[r2SCAN+rVV10] clean Ir(111), surface Ir atom (bonded to 9 Ir, and to N of the adsorbate; 0.1 Å above the adsorbate-free surface's top heavy atom) beside reacted SiMe3(NHSiMe3) (split into C4H13NSi2 (on Ir) and 2 × CH3 (on Ir)), surface concentration Γ = 0.98 nm⁻² (remark: other products may be lower): d_min(Ir–Ir) = 2.70 angstrom, d_max(Ir–Ir) = 2.78 angstrom, Ir–N(ads) bond length = 2.16 angstrom